First-principles data

1. B4AlP3Sb2 (Imm2): DFT (r2SCAN) calculated band-gap energy 0.00 eV
2. Al4As3Sb (R3m, #160), uniaxially strained by -1% along [0001]: hybrid DFT (HSE06) calculated band-gap energy 1.31 eV
3. ScRuC2 (P4/nmm, #129), constrained to the ScFeC2 lattice: DFT (PBEsol) calculated band-gap energy 0.00 eV
4. SrLaZnNbO6 (P1, #1), constrained to the BaLaZnNbO6 lattice: GW (G0W0@r2SCAN) calculated band-gap energy 5.32 eV